Calculations on rhombohedral InSbTe2 in R3m with HSE06+SOC yield a undoped Seebeck coefficient (a, 300 K) of 12 μV/K, a undoped Seebeck coefficient (a, 600 K) of 38 μV/K, a undoped Seebeck coefficient (a, 900 K) of 33 μV/K, a undoped Seebeck coefficient (c, 300 K) of -45 μV/K, a undoped Seebeck coefficient (c, 600 K) of -42 μV/K and a undoped Seebeck coefficient (c, 900 K) of -48 μV/K.
With r²SCAN+SOC, we obtain for CaZnAsF in P4/nmm a undoped Seebeck coefficient (a, 900 K) of -156 μV/K and a undoped Seebeck coefficient (c, 900 K) of -854 μV/K.
With r²SCAN+SOC, we obtain for hexagonal tungsten ditelluride (WTe2) in P-6m2 (remark: The undoped crystal's own electrons and holes change the coefficient by 10 μV/K or more up to 10¹⁹ per cm³ at 900 K, and the second set's often at heavier doping and lower temperature too. Those values hang on the gap, and on giving electrons and holes the same relaxation time. r2SCAN usually makes a gap too narrow) a undoped Seebeck coefficient (600 K) of -60 μV/K and a undoped Seebeck coefficient (900 K) of -74 μV/K.
With r²SCAN+SOC, we obtain for CuHg2BS4 in I-4 (remark: The undoped crystal's own electrons and holes change the coefficient by 10 μV/K or more up to 10¹⁹ per cm³ at 600 K and up to 10²⁰ at 900 K, and the second set's often at heavier doping and lower temperature too. Those values, of which some even have their sign reversed, hang on the gap, and on giving electrons and holes the same relaxation time. r2SCAN usually makes a gap too narrow. HSE06 gives these bands a gap of 1.27 eV) a undoped Seebeck coefficient (a, 300 K) of -622 μV/K, a undoped Seebeck coefficient (a, 600 K) of -301 μV/K, a undoped Seebeck coefficient (a, 900 K) of -219 μV/K, a undoped Seebeck coefficient (c, 300 K) of -438 μV/K, a undoped Seebeck coefficient (c, 600 K) of -191 μV/K and a undoped Seebeck coefficient (c, 900 K) of -113 μV/K.